First-principles data

Q: What does r²SCAN+rVV10 give for Co2Zr2TiGe4 (cobalt zirconium titanium germanide) (Cm, #8) (remark: doubtful: it includes the strain energy of another functional's geometry)?
A: The energy of mixing from Co2Ti3Ge4 and Co2Zr3Ge4 in the C2/m structure is -9.076 meV/atom.